Calculated properties

When cubic NbSrS3 (Pm-3m) is calculated with HSE06, the density of states within about 0.2 eV of the Fermi level is 0.225 states/eV per atom.

We ran WC on monoclinic AlIn2P3 (C2/m) (ε_biax = +2.25% in the (001) plane) and found that its density of states within about 0.2 eV of the Fermi level is 0.317 states/eV per atom and its mean in-plane stress, positive in tension is 2.419 GPa.

We ran LDA on monoclinic Pb2Fe2Ca2C (C2/m) and found that its density of states within about 0.2 eV of the Fermi level is 0.552 states/eV per atom.

We ran PBEsol on La3Pt2Ge2 (Immm) and found that its density of states within about 0.2 eV of the Fermi level is 0.826 states/eV per atom.

We ran PBEsol on tetragonal PtFe2Cr (I-4m2) (remark: doubtful) and found that its density of states within about 0.2 eV of the Fermi level is 0.868 states/eV per atom, its mean Fermi velocity is 3.036 10⁵ m/s, its spin polarisation near the Fermi level is -42.13 %, its largest spin moment on one atom is 2.324 μB, its magnetocrystalline anisotropy (positive for an easy axis) is -0.525 meV/atom and its magnetocrystalline anisotropy per volume (positive for an easy axis) is -6.879 MJ/m³.

When tetragonal Mo7Hf (P4/mmm) is calculated with MS0, the density of states within about 0.2 eV of the Fermi level is 0.507 states/eV per atom.

We ran HSE06 on MgSnBi2 (Pmmn) and found that its density of states within about 0.2 eV of the Fermi level is 0.294 states/eV per atom.

We ran r²SCAN on orthorhombic Ni2YB2 (Fddd) and found that its density of states within about 0.2 eV of the Fermi level is 0.504 states/eV per atom.

When Ba2YZrO6 (C2/m) (+2.25% biaxial strain in the (010) plane) is calculated with LDA, the density of states within about 0.2 eV of the Fermi level is 0.994 states/eV per atom.

When monoclinic Sn2VS4Se2 (C2/m) (keeping the TaSn2S4Se2 lattice) is calculated with HSE06, the density of states within about 0.2 eV of the Fermi level is 0.208 states/eV per atom, the spin polarisation near the Fermi level is 79.11 % and the largest spin moment on one atom is 1.747 μB.

We ran r2SCAN+rVV10 on monoclinic VZrMoTe6 (Cm) and found that its density of states within about 0.2 eV of the Fermi level is 0.424 states/eV per atom.

We ran SCAN on rhombohedral Ir4VMg3 (R-3m) and found that its density of states within about 0.2 eV of the Fermi level is 0.409 states/eV per atom.

When cubic TiSc3O (Pm-3m) (keeping the Sc3SnO lattice) is calculated with SCAN, the density of states within about 0.2 eV of the Fermi level is 0.821 states/eV per atom and the spin polarisation near the Fermi level is -35.45 %.

We ran LDA on orthorhombic Cu5AgNi2 (Pmm2) (-3% uniaxial deformation along [100], cell otherwise fixed) and found that its density of states within about 0.2 eV of the Fermi level is 0.486 states/eV per atom.

We ran r²SCAN on monoclinic CrSi (P21/c) (under uniaxial strain of -1% in the [100] direction) and found that its density of states within about 0.2 eV of the Fermi level is 0.606 states/eV per atom, its energy relative to the unstrained cell is 1.366 meV/atom and its uniaxial stress, positive in tension is -3.888 GPa.

We ran LDA on Ni3Sb2 (Ibam) and found that its density of states within about 0.2 eV of the Fermi level is 0.480 states/eV per atom.

When hexagonal Pd2Si (ε_biax = -3% in the (11-20) plane) is calculated with TM, the density of states within about 0.2 eV of the Fermi level is 0.203 states/eV per atom.

When rhombohedral InAg3Se2 (R32) is calculated with r²SCAN, the density of states within about 0.2 eV of the Fermi level is 0.087 states/eV per atom.

When tetragonal TaO (P4/nmm) is calculated with r²SCAN, the density of states within about 0.2 eV of the Fermi level is 0.625 states/eV per atom and the mean Fermi velocity is 3.849 10⁵ m/s.

When Ge2Cd2STe3 (P4/mmm) is calculated with PBEsol, the density of states within about 0.2 eV of the Fermi level is 0.236 states/eV per atom.

When tetragonal Sn3Cu3Ag (I4mm) is calculated with HSE06, the density of states within about 0.2 eV of the Fermi level is 0.332 states/eV per atom.

When cubic CuPd3O (Pm-3m) is calculated with WC, the density of states within about 0.2 eV of the Fermi level is 0.556 states/eV per atom, the shear modulus (Hill average) is 23.39 GPa, the Young's modulus (Hill average) is 67.06 GPa, the elastic constant C11 is 256.6 GPa, the elastic constant C12 is 124.3 GPa and the elastic constant C44 is 9.58 GPa.

We ran mBEEF on orthorhombic Cu2Se3 (Cmcm) (ε_biax = +1.6% in the (010) plane) and found that its density of states within about 0.2 eV of the Fermi level is 0.485 states/eV per atom.

When trigonal Ru2Mo3V4 (P-3m1) (external pressure of 4 GPa) is calculated with HSE06, the density of states within about 0.2 eV of the Fermi level is 0.431 states/eV per atom.

When rhombohedral SnEu3SeTe3 (R3m) is calculated with PBEsol, the density of states within about 0.2 eV of the Fermi level is 1.371 states/eV per atom, the spin polarisation near the Fermi level is 98.05 % and the largest spin moment on one atom is 6.872 μB.

When cubic HgRbBr3 (Pm-3m) is calculated with PBEsol, the density of states within about 0.2 eV of the Fermi level is 0.174 states/eV per atom.

We ran LAK on rhombohedral SrHg4As2 (R-3m) and found that its density of states within about 0.2 eV of the Fermi level is 0.340 states/eV per atom.

When cubic GaCo4U (F-43m) is calculated with PBEsol, the density of states within about 0.2 eV of the Fermi level is 1.229 states/eV per atom.

We ran LDA (VWN) on PdPt4 (C2/m) (at 4 GPa) and found that its density of states within about 0.2 eV of the Fermi level is 1.848 states/eV per atom.

We ran mBEEF on rhombohedral GaVO2 (R-3m) and found that its density of states within about 0.2 eV of the Fermi level is 0.666 states/eV per atom and its mean Fermi velocity is 3.060 10⁵ m/s.

When tetragonal Ga4ZnAu3Sr2 (P-4m2) is calculated with HSE06, the density of states within about 0.2 eV of the Fermi level is 0.376 states/eV per atom.

When monoclinic Sn4Ni3 (C2/m) (under uniaxial strain of -2.4% in the [100] direction) is calculated with HSEsol (remark: doubtful: the average over energy may be far from the value at the Fermi level itself, and can even change the other way), the density of states within about 0.2 eV of the Fermi level is 0.315 states/eV per atom.